optB88-vdW//rev-vdW-DF2 gives CH3CHCHC(CH3)O* on Al/Ni-terminated NiAl(110) (remark: the same calculation in rev-vdW-DF2 missed its lab check) an adsorption energy (negative if bound) of -1.33 eV and a formation energy (against CH4(g), H2O(g) and H2(g)) of 3.97 eV.
RPBE gives N adatom on clean Pt(111) (adsorbate loading of 0.94 per nm²) (remark: the same calculation in r2SCAN+rVV10 missed its lab check) an adsorption energy (negative if bound) of -4.50 eV and an adsorption energy (against half a free N2 molecule) of 0.57 eV.
rev-vdW-DF2 predicts that MoOBr2 adsorbed on tetragonal MoSi2(110) with mixed Mo/Si termination (remark: this method missed its lab check) has an adsorption energy (negative if bound) of -4.86 eV and a formation energy (against Mo(s), HBr(g), H2O(g) and H2(g)) of -3.94 eV.
r2SCAN+rVV10 gives 1,3-dimethylimidazol-2-ylidene adsorbed on bare Ru(0001) (molecular adsorption, coverage 0.99 nm⁻²) (remark: this method missed its lab check) an adsorption energy (negative if bound) of -3.11 eV.
RPBE-D3//r2SCAN+rVV10 predicts that Si2Cl6 adsorbed on CH3-terminated Si(111), with one CH3 on each top Si atom (molecular adsorption, coverage 0.87 nm⁻²) (remark: not checked against measurements) has an adsorption energy (negative if bound) of -0.35 eV.
r2SCAN+rVV10 predicts that hexafluoroacetylacetone (enol) adsorbed on hydroxylated monoclinic ZrO2(-111), with 4.5 bridging OH per nm² (molecular adsorption, coverage 0.75 nm⁻²) (remark: not checked against measurements; at best metastable, as a reacted form is lower in r2SCAN+rVV10; a bond of the surface opens) has an adsorption energy (negative if bound) of -1.64 eV.
RPBE-D3//r2SCAN+rVV10 predicts that GaEt3 adsorbed on α-quartz SiO2(0001) with 9.7 geminal silanols per nm² (molecular adsorption, coverage 0.70 nm⁻²) (remark: the same calculation in r2SCAN+rVV10 missed its lab check) has an adsorption energy (negative if bound) of -0.69 eV.
RPBE predicts that C2H4 adsorbed on a bare TiSi2 (C54) (001) slab (molecular adsorption, coverage 0.64 nm⁻²) (remark: not checked against measurements; the thin slab distorts; the surface is metastable, as it has a lower form) has an adsorption energy (negative if bound) of -0.77 eV.
rev-vdW-DF2 gives SiMe3(NHSiMe3) adsorbed on bare W(110) (coverage 0.88 per nm², intact) (remark: the same calculation in r2SCAN+rVV10 missed its lab check; at best metastable, as a reacted form is lower in r2SCAN+rVV10) an adsorption energy (negative if bound) of -0.76 eV.
rev-vdW-DF2//r2SCAN+rVV10 predicts that atomic Cl adsorbed on the clean GaP(110) surface (adsorbate loading of 0.80 per nm²) (remark: the same calculation in r2SCAN+rVV10 missed its lab check) has an adsorption energy (negative if bound) of -2.49 eV and an adsorption energy (against half a free Cl2 molecule) of -1.08 eV.
rev-vdW-DF2 predicts that WOF4 adsorbed on the clean Cu(111) surface (molecular adsorption, coverage 1.14 nm⁻²) (remark: the same calculation in r2SCAN+rVV10 missed its lab check) has an adsorption energy (negative if bound) of -0.35 eV.
rev-vdW-DF2//r2SCAN+rVV10 predicts that SiH4 on the bare GaN(10-10) surface (molecular adsorption, coverage 1.01 nm⁻²) (remark: not checked against measurements; at best metastable, as a reacted form is lower in r2SCAN+rVV10) has an adsorption energy (negative if bound) of -0.43 eV.